Formula & Space group & Theory & Result \\
\hline
Sr2Rh2Ge & C2/c & r²SCAN & shortest Rh–Ge distance 2.49 Å; shortest Sr–Rh distance 3.13 Å \\
La3YAl4 & P4/mmm & r²SCAN & mean Bader effective charge QB of La 1.09 e; mean Bader effective charge QB of Y 1.38 e; mean Bader effective charge QB of Al -1.16 e \\
PtCu3Zn6 & P21/m & r²SCAN & mean Bader effective charge QB of Pt -0.89 e; mean Bader effective charge QB of Cu -0.14 e; mean Bader effective charge QB of Zn 0.22 e \\
MnZn2Ga & I4/mmm & r²SCAN & ħω_p (intraband, unscreened) 6.46 eV; lowest of the three principal unscreened plasma energies 6.38 eV; lowest bulk plasmon energy 14.32 eV; solar absorptivity of the opaque material 32 %; luminous transmittance of a 10 nm thick film 15 %; spectral extent of optical hyperbolicity 0.00 eV \\
Hg2RuBr8 & P-1 & r2SCAN+rVV10 shifted to the HSE06 gap & static index of refraction (electronic only) 2.58; high-frequency dielectric constant ε∞ 6.68; index of refraction at 589 nm 2.01; long-wavelength birefringence 0.367; refractive-index anisotropy at 589 nm 1.196; lowest photon energy with direct absorption coefficient α_dir ≥ 1 μm⁻¹ 1.30 eV \\
clinopyroxene NaGe2VO6 & - & HSE & calculated electronic band gap 3.4 eV \\
Y8PTe4Se3 & R-3m & r2SCAN+rVV10 & electric field gradient Vzz at P -0.01 ×10²¹ V/m²; electric field gradient Vzz at Se -1.13 ×10²¹ V/m²; ηQ(Se) 0.63 \\
CaAl2Si2-type BaMg2As2 & - & r2SCAN+rVV10 & stiffness matrix element C11 97.0 GPa; stiffness matrix element C12 27.3 GPa; stiffness matrix element C13 27.3 GPa; stiffness matrix element C33 99.3 GPa; stiffness matrix element C44 42.9 GPa; stiffness matrix element C14 7.7 GPa \\
VTeI & P21/m & r2SCAN+rVV10 & magnetic moment per atom 0.7 μB per atom \\
Ti2TaRh3 & P2/m & r²SCAN & abs(m_spin) on Ti (SOC) 0.15 Bohr magnetons; abs(m_spin) on Ta (SOC) 0.20 Bohr magnetons \\
Fr2ZnS2 & Ibam & r2SCAN+rVV10 & mh* along c 1.8 m_0; m*h,a 2.7 m_0; hole effective mass along the b axis 11 m_0 \\
Na4FeO3 & Cc & r2SCAN+U & average electron effective mass 0.65 m_0 \\